Calculated properties

crystal; system; method; remark; tilt of the tails from the surface normal [degrees]
pristine Ir(111); ordered monolayer of the amine C12H27N (R-NH2 → RNH2*, R = dodecyl), areal density 3.93 nm⁻², 1-molecule supercell; rev-vdW-DF2; "this kind of calculation missed its lab check; such tilts were far too large"; 47